Calculated properties

| Formula | Space group | System | Theory | Remark | Result |
|---|---|---|---|---|---|
| CsKAgSb | P21/m | - | DFT-r2SCAN | - | length of lattice vector a 6.467 Å; unit cell dimension b 6.423 Å; c-axis length 7.651 Å; mass per unit volume 4.384 g/cm3; mean distance to the closest neighbouring atom 3.201 Å; β (conventional cell) 106.8 degrees |
| SrHfAu2 | P4/mmm | on the lattice of SrHfPd2 | HISS | - | lowest zone-centre optic mode frequency (negative when imaginary) 79.31 1/cm |
| Li3TaSSe3 | R3m | - | rSCAN | doubtful: it includes the strain energy of another functional's geometry | ΔE_f -1.2 eV/atom |
| orthorhombic titanium tantalum oxide (Ti₃TaO₇) | C222₁ | - | SevenNet-l3i5 (machine-learned potential) | - | lowest zone-centre optic mode frequency (negative when imaginary) -176.3 1/cm |
| MgZnPbSnS4 | P2/m | -1.2% uniaxial strain along [010] | r2SCAN+rVV10 | - | average volume per atom 21 Å³ per atom |
| monoclinic Ba₄AsSe₂Br | P2/m | - | DFT-HSE06 | - | average Br-site bond length (6 nearest neighbors) 3.435 Å |
| orthorhombic In₅As₃SO₂ | Pmm2 | - | DFT-r2SCAN | doubtful: the cell and its end members may not have kept one structure | ΔE_mix vs. Pmm2 In₅As₃S₃ and Pmm2 In₅As₃O₃ 27.40 meV atom⁻¹ |
| trigonal intermetallic Pd₉InSn₂ | P3̄m1 | - | DFT (LDA) | doubtful: it includes the strain energy of another functional's geometry | ΔE_mix vs. Pm3̄m Pd₃Sn and Pm3̄m Pd₃In 1.087 meV atom⁻¹ |
| ScY2AlN4 | P2/m | - | DFT-PBEsol | - | average volume per atom 12 Å³ per atom |
| orthorhombic magnesium platinum oxide (Mg₂PtO₄) | Imma | - | DFT-r2SCAN | - | average volume per atom 11 Å³ per atom |
| tetragonal intermetallic SrCa₃Zn₂ | P4/mmm | - | DFT-r2SCAN | - | electron-phonon resistivity at 300 K 24 micro-ohm cm |
| tetragonal cesium rubidium potassium sulfide (CsRb₂KS₂) | P4̄m2 | - | SCAN+rVV10 | - | ΔE_f -1.3 eV/atom |
| orthorhombic magnesium cadmium oxide (Mg₃CdO₄) | Pmmm | +1.5% strain along the [100] axis, no transverse cell relaxation | PET-MAD-S 1.6+D3(BJ) (machine-learned potential) | - | E_strained − E_unstrained 2.025 meV atom⁻¹; σ_uniaxial (tensile > 0) 4.196 GPa |
| SrAg2Se2 | I4/mmm | - | DFT-PBEsol | without LO-TO splitting | highest phonon wavenumber at q = 0 (without LO–TO splitting) 169 1/cm |
| rhombohedral Cd₂Mn₃SSe₄ | R3m | - | r2SCAN+rVV10 | not the ground state | conduction-band effective mass 0.09 m₀ |
| tetragonal strontium silver tin silicide (SrAg₂SnSi) | I4mm | - | DFT-PBEsol | - | mean density of states in a window of roughly ±0.2 eV centred on E_F 0.314 states/eV per atom; Hill-averaged shear modulus G_H 32.22 GPa; modulus of elasticity (Hill average) 83.94 GPa; single-crystal elastic constant C11 120.4 GPa; single-crystal elastic constant C12 26.92 GPa; single-crystal elastic constant C13 58.00 GPa |
| MgTiCuPt | F-43m | - | MACE-MPA-0 (machine-learned potential) | without LO-TO splitting | highest phonon wavenumber at q = 0 (without LO–TO splitting) 289 1/cm |
| orthorhombic zirconium tantalum boride (ZrTaB₄) | Immm | - | PET-MAD-S 1.6 (machine-learned potential) | - | ΔE_f -0.9 eV/atom |
| VAl | Cmcm | - | DFT-HSE06 | - | calculated bandgap 0.0 eV |
| orthorhombic intermetallic MgLaZn₂In | F222 | - | DFT-PBEsol | - | mean density of states in a window of roughly ±0.4 eV centred on E_F 0.599 states/eV per atom |
| tetragonal Zn₂PBr | I4̄2d | uniaxially strained by -0.5% along [001] | DFT-r2SCAN | - | average volume per atom 23 Å³ per atom |
| tetragonal tantalum silicide (Ta₂Si) | I4/mcm | biaxial ε_∥ = -2.4%, (110) plane | r2SCAN+rVV10 | - | mean density of states in a window of roughly ±0.2 eV centred on E_F 0.477 states/eV per atom |
| rhombohedral vanadium aluminum carbide (V₂AlC) | R3m | - | DFT-r2SCAN | - | mean density of states in a window of roughly ±0.2 eV centred on E_F 0.528 states/eV per atom; mean carrier speed at the Fermi energy 3.327 10⁵ m/s; free-carrier plasma energy averaged over all directions 4.188 eV; basal-plane Drude plasma energy ħω_p 4.882 eV; unscreened plasma frequency along c 2.224 eV; product of resistivity and electron mean free path, averaged over directions 10.98 10⁻¹⁶ Ω m² |
| rhombohedral Al₆BAs₇ | R3m | - | DFT-PBEsol | - | conduction-band effective mass 0.10 m₀ |